Simulation summary

Within RPBE, Ga diffusion in bulk hcp Ru (remark: the same calculation in r2SCAN missed its lab check) is found to have an activation energy including any defect formation of 4.35 eV.
Within r2SCAN, Ru diffusion along the Σ5 (210)[001] symmetric tilt grain boundary in fcc Rh (remark: this method missed its lab check) is found to have an activation energy including any defect formation (along [001]) of 2.16 eV and an activation energy including any defect formation (along [1-20]) of 2.38 eV.